Computed values

formula, space group, system, functional, V/N [Å^3/atom]
Si3As4, P-43m, -4.5% uniaxial strain along [111], PET-MAD-S 1.6 (machine-learned potential), 21.3
Ti2SnSe6, P-31m, -, rev-vdW-DF2, 23.2
As4GaIn5P2, "P4mm, No. 99", under 1.5 GPa pressure, DFT-PBEsol, 20.9
Au2CuGa, "P4/mmm, No. 123", -, WC, 15.5